Crystal	Symmetry	System	expt.	Method	Remark	Computed VBM–CBM gap [eV]
Au₂InSb	P4/mmm, tetragonal	-	-	DFT-r2SCAN	-	0.00
Au₂Al₂S₃Te	C2, monoclinic	-	-	DFT-HSE06	-	2.34
Al₂B₃As₃Sb₂	Imm2, orthorhombic	under uniaxial strain of +1% in the [010] direction	-	DFT-PBEsol	-	0.00
c-boron nitride	-	[110], [001] shear strain component = +2.4%	unstrained BN (zincblende, F-43m): band gap = 6.2 eV (298 K)	DFT-PBEsol	-	4.19
Cu4ZnCdSn2S8	C2	-	-	DFT (LDA)	-	0.28
MnSeSN₃Cl₂	P1̄, triclinic	-	-	r²SCAN+rVV10	-	0.60
Sr₂Ca₂Mg₂P₂BiSb	Cm, monoclinic	-	-	HSE12	-	1.53
WTeO₆	Cmmm, orthorhombic	(100) plane strained biaxially by +0.8%	-	PBE0@PBE	-	3.42
B2CO	I-42d	-	-	mBEEF	-	3.50
GeH₃BCl₅NSi	P2₁/m, monoclinic	at a pressure of 2 GPa	-	HSE12	-	6.52
GeGa₄STe₆	P3̄m1, trigonal	-	-	OFR2	-	0.00
Cd₂Zn₄S₅Te	P3, trigonal	(0001) plane strained biaxially by -4.5%	-	r²SCAN0	-	3.48
Y2Mo2O7	Fd-3m	at 10 GPa	-	DFT-HSE06	-	0.00
Hg3Zn2S5	I-4m2	on the lattice of Cd3Zn2S5	-	DFT (LDA)	-	0.42
Nb2SnReSe8	Cm	-	-	rev-vdW-DF2	-	0.00
SrO₂ (strontium dioxide)	Pnma, orthorhombic	at a pressure of 10 GPa	-	rMS-RPBEl	-	4.08
LiSnH	P21/m	-	-	BEEF-vdW	-	0.00
ordered NiGe₁.₅Si₀.₅	Aem2, orthorhombic	-	-	v2-sregTM	-	0.00
Nb₂O₅ (diniobium pentoxide)	P1̄, triclinic	at a pressure of 4 GPa	Nb2O5 (phase not stated) at ambient pressure: band gap = 3.4 eV (approximate)	DFT (LDA)	-	2.63
Zr₂O	P3̄m1, trigonal	at the lattice parameters of Ti₂O	-	DFT-HSE06	-	0.00
In₅AlP₂As₄	P4mm, tetragonal	under uniaxial strain of -2% in the [110] direction	-	DFT-HSE06	-	0.00
PtNiF₂	R3̄m, rhombohedral	+3.6% (0001) biaxial strain, out-of-plane dimension fixed	-	PBEsol+DMFT	-	0.00
UNCl (uranium nitride chloride)	P4/nmm, tetragonal	-	-	v2-sregTM	doubtful	0.00
V2CrMn	P4/mmm	-	-	MS-B86bl	-	0.00
SrRuO₃ (monostrontium ruthenate)	Pnma, orthorhombic	[100], [010] shear strain component = +2.25%	unstrained SrRuO3 (Pnma): band gap = 0 eV (a metal, no gap)	DFT-PBEsol	-	0.00
Ca2MnCrF10	P-1	at 6 GPa	-	DFT-HSE06	doubtful: two programs disagree under PBEsol	4.05
LiCN (lithium cyanide)	Pnma, orthorhombic	-	-	DFT (LDA)	-	5.39
Mg₂LuBiO₆	R3, rhombohedral	-	-	mBJ	-	2.76
WPtS₃Te	P3m1, trigonal	-	-	HSEsol	-	0.00
K3CeSb2S8	P21/c	-	-	HSEsol	-	2.57
PbSiC2	R3m	on the lattice of GeSiC2	-	DFT-HSE06	-	0.00
SiS₂ (silicon(IV) sulfide)	P4₂/nmc, tetragonal	at the lattice parameters of GeS₂	-	HSE06+D3(BJ)	-	2.56